DFT results

Re2MnK3O9 [P-3m1, no. 164] by r²SCAN+U => real relative permittivity (n² − k²) at 633 nm 4.6, imaginary part of the dielectric constant at a wavelength of 633 nm 0.55
AlPd4NiAs [P4/mmm, no. 123] by r2SCAN meta-GGA => real relative permittivity (n² − k²) at 633 nm -11, imaginary part of the dielectric constant at a wavelength of 633 nm 21
Sn2Ba [P-3m1, no. 164] by r2SCAN meta-GGA => real relative permittivity (n² − k²) at 633 nm 12, imaginary part of the dielectric constant at a wavelength of 633 nm 19
Pd9Ti2Sb [P4/mmm, no. 123] by r2SCAN meta-GGA => real relative permittivity (n² − k²) at 633 nm 2.6, imaginary part of the dielectric constant at a wavelength of 633 nm 44